FeCoAs [#216] by r2SCAN (remark: doubtful) -> average DOS within approximately ±0.2 eV of the Fermi level 1.112 states/eV per atom, Fermi velocity averaged over the Fermi surface 2.269 10⁵ m/s, spin polarization ratio near the Fermi energy -49.52 %, maximum site-projected spin moment 2.248 μ_B
Hf6CO2 [P-31m] by PBEsol -> average DOS within approximately ±0.2 eV of the Fermi level 0.790 states/eV per atom, Hill-averaged shear modulus G_H 83.79 GPa, Young's modulus (Voigt–Reuss–Hill average) 217.9 GPa, elastic stiffness c11 302.7 GPa, elastic stiffness c12 122.6 GPa, elastic stiffness c13 118.1 GPa
FeBaGeO6 [#149] by vdW-DF-C09 -> average DOS within approximately ±0.2 eV of the Fermi level 0.426 states/eV per atom, spin polarization ratio near the Fermi energy 77.72 %, maximum site-projected spin moment 1.828 μ_B
Al3Zr2 [#43], -3% biaxial strain in the (001) plane by HSE06 -> average DOS within approximately ±0.2 eV of the Fermi level 0.382 states/eV per atom
Fe6AlGe [P-6m2], spins ferromagnetic by PBEsol+SOC -> average DOS within approximately ±0.2 eV of the Fermi level 0.716 states/eV per atom, maximum site-projected spin moment 2.100 μ_B, largest magnitude of the atomic orbital moment μ_L 0.056 μ_B
Pb3Au2 [#194] by HSE06 -> average DOS within approximately ±0.2 eV of the Fermi level 0.439 states/eV per atom
CdPt2Sc [#123] by SCAN -> average DOS within approximately ±0.2 eV of the Fermi level 0.255 states/eV per atom, Fermi velocity averaged over the Fermi surface 8.392 10⁵ m/s
AgPd5 [#12] by LDA -> average DOS within approximately ±0.2 eV of the Fermi level 1.646 states/eV per atom
Ru2Al3 [I4/mmm], -1.5% biaxial strain in the (001) plane by PBEsol -> average DOS within approximately ±0.2 eV of the Fermi level 0.294 states/eV per atom, ΔE vs. the undeformed cell 7.367 meV/atom, average in-plane stress (tensile positive) -5.767 GPa
Pt4CoFe5 [#65] by PBEsol -> average DOS within approximately ±0.2 eV of the Fermi level 0.802 states/eV per atom, spin polarization ratio near the Fermi energy -44.27 %, maximum site-projected spin moment 2.881 μ_B
Pt7Ru2 [#162] by BLYP -> average DOS within approximately ±0.2 eV of the Fermi level 1.479 states/eV per atom
CrFeSi2 [Fm-3m] by OFR2 -> average DOS within approximately ±0.2 eV of the Fermi level 1.025 states/eV per atom, Fermi velocity averaged over the Fermi surface 2.342 10⁵ m/s, spin polarization ratio near the Fermi energy -74.68 %, maximum site-projected spin moment 1.082 μ_B
FeB-type ZrGe, at 2 GPa by r2SCAN -> average DOS within approximately ±0.2 eV of the Fermi level 0.222 states/eV per atom
Ni4CoFe3 [#12] by r2SCAN -> average DOS within approximately ±0.2 eV of the Fermi level 0.558 states/eV per atom, spin polarization ratio near the Fermi energy -54.01 %, maximum site-projected spin moment 2.914 μ_B
Ba2RhPdSn4 [Amm2], at 6 GPa by WC -> average DOS within approximately ±0.2 eV of the Fermi level 0.427 states/eV per atom
AgCo4WNb2 [#47], -1.5% uniaxial strain along [100] by OFR2 -> average DOS within approximately ±0.2 eV of the Fermi level 0.910 states/eV per atom
AlRuSr2Se6 [#225] by LDA -> average DOS within approximately ±0.2 eV of the Fermi level 1.075 states/eV per atom, spin polarization ratio near the Fermi energy 3.08 %, maximum site-projected spin moment 0.225 μ_B
Cu4RuTa [#216] by r2SCAN -> average DOS within approximately ±0.2 eV of the Fermi level 0.597 states/eV per atom, Hill-averaged shear modulus G_H 81.82 GPa, Young's modulus (Voigt–Reuss–Hill average) 218.6 GPa, elastic stiffness c11 364.4 GPa, elastic stiffness c12 151.2 GPa, elastic stiffness c44 68.48 GPa
CoTaTi [#69], +4.5% biaxial strain in the (010) plane by AM05 -> average DOS within approximately ±0.2 eV of the Fermi level 1.202 states/eV per atom
BaAg2ZnSi [Imm2] by HISS -> average DOS within approximately ±0.2 eV of the Fermi level 0.257 states/eV per atom
V4AuAlB2 [P-6m2] by PBEsol -> average DOS within approximately ±0.2 eV of the Fermi level 0.468 states/eV per atom, Hill-averaged shear modulus G_H 96.75 GPa, Young's modulus (Voigt–Reuss–Hill average) 245.6 GPa, elastic stiffness c11 296.0 GPa, elastic stiffness c12 117.9 GPa, elastic stiffness c13 113.6 GPa
Sb2Te3 [#166], +1.5% biaxial strain in the (10-10) plane by rev-vdW-DF2 -> average DOS within approximately ±0.2 eV of the Fermi level 0.260 states/eV per atom, ΔE vs. the undeformed cell 2.273 meV/atom, average in-plane stress (tensile positive) 0.836 GPa
AlAu6La2 [#164], -1.6% uniaxial strain along [0001] by r2SCAN -> average DOS within approximately ±0.2 eV of the Fermi level 0.400 states/eV per atom, applied uniaxial stress (σ > 0 for tension) -1.076 GPa
SnAuNi2 [#216], on the lattice of Ni2CuSn by r2SCAN -> average DOS within approximately ±0.2 eV of the Fermi level 0.479 states/eV per atom, Fermi velocity averaged over the Fermi surface 7.207 10⁵ m/s, maximum site-projected spin moment 0.000 μ_B